Computed values

Calculations on an In atom (bonded to 5 O; 2.84 Å from the defect) at interstitial H (charge -1; as H on metal; nearest metals Zn at 1.6 Å, In at 2.1 Å, Ga at 2.7 Å, In at 2.8 Å and In at 3.3 Å) in In-Ga-Zn oxide (amorphous, 2:2:1 metal atomic ratio) with r2SCAN (remark: not checked against measurements; a learned potential made the glass; usually not the lowest form at this charge; includes a lasting rearrangement of the glass; without the cell's charged background, about 0.2 eV higher per unit of positive charge; with the core hole its sign may differ) yield an initial-state In 1s binding energy relative to the average for indium in the defect-free film of 0.17 eV and an initial-state indium 1s core-electron binding energy minus that of the same atom without the defect of 0.02 eV.